hexagonal La2O3 (P-3m1, trigonal), Si_La-Va_O, charge +2, spin 1/2, on the O site with 6 La at a mean 2.73 Å, about Cs symmetry, nucleus: La with 6 O at 2.33 to 2.66 Å, 3.85 Å from the atom with the most spin, mean of 2 alike by HSE06 (remark: the isotropic part lacks core polarization) → ¹³⁹La isotropic hyperfine coupling constant 186 MHz, ¹³⁹La dipolar hyperfine term A_dip (A∥ = A_iso + 2A_dip) 25.0 MHz